## a-SiO2 terminated by OSi(CH3)3 (2.1 nm⁻²) and OH (2.1 nm⁻²), B atom (in BCl2; bonded to 2 Cl, and to C of the surface) of reacted BCl3 (split into CH3BCl2 (with CH3 from the slab, with no bond to the surface) and Cl (on Si)), θ = 0.69 nm⁻²
r2SCAN+rVV10 results
remark: one small patch, and a learned potential made the glass; the surface is metastable, as it has a lower form; other products may be lower
bond length B-Cl: 1.76 Å
bond length B-C (to the surface): 1.55 Å
height above the adsorbate-free surface's top heavy atom: -0.3 Å

## hydroxylated wurtzite ZnO(10-10), with 3.0 terminal OH, 3.0 bridging OH and 3.0 H2O per nm², B atom (in BCl2; bonded to 2 Cl, and to 2 O of the surface) of the adsorbed product of the step O-H* + BCl3 → O-BCl2* + HCl, coverage 0.75 per nm²
r2SCAN+rVV10 results
remark: the product may have lower forms
bond length B-Cl: 1.90 Å
shortest bond length B-O (to the surface): 1.44 Å
longest bond length B-O (to the surface): 1.48 Å
height above the adsorbate-free surface's top heavy atom: -0.1 Å